Formula	System	Method	Quadrupole coupling eQVzz/h of ⁶⁷Zn [MHz]	Net spin on the atom (in its Voronoi cell) [electrons]
ZnO (zinc oxide)	Ag-for-Zn substitution paired with a Ga-for-Zn substitution, charge +1, spin 1/2, about C1 symmetry, nucleus: Zn with 4 O at 1.96 to 1.99 Å, 3.08 Å from the atom with the most spin	r2SCAN on HSE06 geometries	6.95	0.007